Task: estimate the r2SCAN meta-GGA result for La4N2Si (Cmcm).
Answer: reflectivity for light of wavelength 450 nm 40 %, reflectivity for light of wavelength 550 nm 37 %, reflectivity for light of wavelength 633 nm 44 % and reflectivity for light of wavelength 650 nm 45 %

Task: estimate the r2SCAN meta-GGA result for CaUP2 (R-3m).
Answer: reflectivity for light of wavelength 450 nm 37 %, reflectivity for light of wavelength 550 nm 33 %, reflectivity for light of wavelength 633 nm 39 % and reflectivity for light of wavelength 650 nm 40 %

Task: estimate the r2SCAN meta-GGA result for La2NiZn7 (P-4m2).
Answer: reflectivity for light of wavelength 450 nm 58 %, reflectivity for light of wavelength 550 nm 57 %, reflectivity for light of wavelength 633 nm 60 % and reflectivity for light of wavelength 650 nm 61 %

Q: What does r2SCAN meta-GGA give for Cu2SmSn2 (P4/nmm)?
A: The reflectivity for light of wavelength 450 nm is 54 %, the reflectivity for light of wavelength 550 nm is 55 %, the reflectivity for light of wavelength 633 nm is 54 % and the reflectivity for light of wavelength 650 nm is 54 %.

Q: What does r2SCAN meta-GGA give for AuBa2Mg (P4/mmm)?
A: The reflectivity for light of wavelength 450 nm is 49 %, the reflectivity for light of wavelength 550 nm is 52 %, the reflectivity for light of wavelength 633 nm is 41 % and the reflectivity for light of wavelength 650 nm is 41 %.

Q: What does r2SCAN meta-GGA give for Pt12In3Sb (P4/mmm)?
A: The reflectivity for light of wavelength 450 nm is 60 %, the reflectivity for light of wavelength 550 nm is 62 %, the reflectivity for light of wavelength 633 nm is 65 % and the reflectivity for light of wavelength 650 nm is 65 %.

Q: What does r2SCAN meta-GGA give for BaO6OsSc (P312)?
A: The reflectivity for light of wavelength 450 nm is 29 %, the reflectivity for light of wavelength 550 nm is 25 %, the reflectivity for light of wavelength 633 nm is 21 % and the reflectivity for light of wavelength 650 nm is 20 %.

Q: What does r2SCAN meta-GGA give for Au3InSn (Pmmn)?
A: The reflectivity for light of wavelength 450 nm is 69 %, the reflectivity for light of wavelength 550 nm is 75 %, the reflectivity for light of wavelength 633 nm is 78 % and the reflectivity for light of wavelength 650 nm is 78 %.

Q: What does r2SCAN meta-GGA give for Nb2V9Zr (R-3m)?
A: The reflectivity for light of wavelength 450 nm is 58 %, the reflectivity for light of wavelength 550 nm is 59 %, the reflectivity for light of wavelength 633 nm is 59 % and the reflectivity for light of wavelength 650 nm is 60 %.

Task: estimate the r2SCAN meta-GGA result for Mg4RhPd (P4/mmm).
Answer: reflectivity for light of wavelength 450 nm 50 %, reflectivity for light of wavelength 550 nm 48 %, reflectivity for light of wavelength 633 nm 69 % and reflectivity for light of wavelength 650 nm 71 %

Task: estimate the r2SCAN+rVV10 result for NbBi (Pmma).
Answer: reflectivity for light of wavelength 450 nm 51 %, reflectivity for light of wavelength 550 nm 55 %, reflectivity for light of wavelength 633 nm 56 % and reflectivity for light of wavelength 650 nm 55 %

Task: estimate the r2SCAN meta-GGA result for Cu2PdZn4 (I4/mmm).
Answer: reflectivity for light of wavelength 450 nm 56 %, reflectivity for light of wavelength 550 nm 83 %, reflectivity for light of wavelength 633 nm 88 % and reflectivity for light of wavelength 650 nm 88 %

Task: estimate the r2SCAN meta-GGA result for Al3CuHf3Ir2 (P-62m).
Answer: reflectivity for light of wavelength 450 nm 51 %, reflectivity for light of wavelength 550 nm 54 %, reflectivity for light of wavelength 633 nm 59 % and reflectivity for light of wavelength 650 nm 60 %

Q: What does r2SCAN+rVV10 give for Ag2BiCaSb (P4/nmm)?
A: The reflectivity for light of wavelength 450 nm is 50 %, the reflectivity for light of wavelength 550 nm is 43 %, the reflectivity for light of wavelength 633 nm is 42 % and the reflectivity for light of wavelength 650 nm is 41 %.

Task: estimate the r2SCAN meta-GGA result for Ag12In3Sn (P4/mmm).
Answer: reflectivity for light of wavelength 450 nm 63 %, reflectivity for light of wavelength 550 nm 82 %, reflectivity for light of wavelength 633 nm 88 % and reflectivity for light of wavelength 650 nm 88 %

Task: estimate the r2SCAN meta-GGA result for Ga2InMg3 (P4/mmm).
Answer: reflectivity for light of wavelength 450 nm 82 %, reflectivity for light of wavelength 550 nm 72 %, reflectivity for light of wavelength 633 nm 72 % and reflectivity for light of wavelength 650 nm 72 %

Task: estimate the r2SCAN meta-GGA result for CdCeCo (Cmcm).
Answer: reflectivity for light of wavelength 450 nm 60 %, reflectivity for light of wavelength 550 nm 59 %, reflectivity for light of wavelength 633 nm 61 % and reflectivity for light of wavelength 650 nm 60 %

Q: What does r2SCAN meta-GGA give for BaMg4AuZn2 (R-3m)?
A: The reflectivity for light of wavelength 450 nm is 73 %, the reflectivity for light of wavelength 550 nm is 74 %, the reflectivity for light of wavelength 633 nm is 68 % and the reflectivity for light of wavelength 650 nm is 67 %.

Q: What does r2SCAN meta-GGA give for SrCu4P3 (P4/mmm)?
A: The reflectivity for light of wavelength 450 nm is 43 %, the reflectivity for light of wavelength 550 nm is 34 %, the reflectivity for light of wavelength 633 nm is 30 % and the reflectivity for light of wavelength 650 nm is 30 %.

Task: estimate the r2SCAN meta-GGA result for In2MgSr (Cmcm).
Answer: reflectivity for light of wavelength 450 nm 62 %, reflectivity for light of wavelength 550 nm 59 %, reflectivity for light of wavelength 633 nm 59 % and reflectivity for light of wavelength 650 nm 60 %

Q: What does r2SCAN meta-GGA give for AgMgSb (Pnma)?
A: The reflectivity for light of wavelength 450 nm is 55 %, the reflectivity for light of wavelength 550 nm is 53 %, the reflectivity for light of wavelength 633 nm is 52 % and the reflectivity for light of wavelength 650 nm is 51 %.

Task: estimate the r2SCAN meta-GGA result for In3Sc3Zn2 (P-62m).
Answer: reflectivity for light of wavelength 450 nm 44 %, reflectivity for light of wavelength 550 nm 54 %, reflectivity for light of wavelength 633 nm 54 % and reflectivity for light of wavelength 650 nm 54 %

Task: estimate the r2SCAN meta-GGA result for C3GaV4 (P6_3/mmc).
Answer: reflectivity for light of wavelength 450 nm 50 %, reflectivity for light of wavelength 550 nm 53 %, reflectivity for light of wavelength 633 nm 58 % and reflectivity for light of wavelength 650 nm 58 %

Q: What does r2SCAN meta-GGA give for La2Ru2Y3 (C2/m)?
A: The reflectivity for light of wavelength 450 nm is 54 %, the reflectivity for light of wavelength 550 nm is 56 %, the reflectivity for light of wavelength 633 nm is 54 % and the reflectivity for light of wavelength 650 nm is 54 %.

Q: What does r2SCAN meta-GGA give for Rh3InPbS2 (R-3m)?
A: The reflectivity for light of wavelength 450 nm is 37 %, the reflectivity for light of wavelength 550 nm is 45 %, the reflectivity for light of wavelength 633 nm is 56 % and the reflectivity for light of wavelength 650 nm is 58 %.

Task: estimate the r2SCAN meta-GGA result for NbNi4Ga (C2/m).
Answer: reflectivity for light of wavelength 450 nm 58 %, reflectivity for light of wavelength 550 nm 55 %, reflectivity for light of wavelength 633 nm 53 % and reflectivity for light of wavelength 650 nm 53 %

Task: estimate the r2SCAN meta-GGA result for Ge2HfZr2 (P4/mbm).
Answer: reflectivity for light of wavelength 450 nm 43 %, reflectivity for light of wavelength 550 nm 48 %, reflectivity for light of wavelength 633 nm 46 % and reflectivity for light of wavelength 650 nm 46 %

Q: What does r2SCAN meta-GGA give for AlNScZr2 (P4/mmm)?
A: The reflectivity for light of wavelength 450 nm is 57 %, the reflectivity for light of wavelength 550 nm is 52 %, the reflectivity for light of wavelength 633 nm is 46 % and the reflectivity for light of wavelength 650 nm is 45 %.

Q: What does r2SCAN meta-GGA give for SrPd2Sb (R-3m)?
A: The reflectivity for light of wavelength 450 nm is 25 %, the reflectivity for light of wavelength 550 nm is 55 %, the reflectivity for light of wavelength 633 nm is 58 % and the reflectivity for light of wavelength 650 nm is 59 %.

Task: estimate the r2SCAN meta-GGA result for NZr2 (R-3m).
Answer: reflectivity for light of wavelength 450 nm 42 %, reflectivity for light of wavelength 550 nm 48 %, reflectivity for light of wavelength 633 nm 52 % and reflectivity for light of wavelength 650 nm 52 %

Q: What does r2SCAN meta-GGA give for AlAu2BaMg (I-4m2)?
A: The reflectivity for light of wavelength 450 nm is 59 %, the reflectivity for light of wavelength 550 nm is 65 %, the reflectivity for light of wavelength 633 nm is 70 % and the reflectivity for light of wavelength 650 nm is 69 %.

Task: estimate the r2SCAN meta-GGA result for Au4Zn4Zr3 (Immm).
Answer: reflectivity for light of wavelength 450 nm 57 %, reflectivity for light of wavelength 550 nm 61 %, reflectivity for light of wavelength 633 nm 61 % and reflectivity for light of wavelength 650 nm 60 %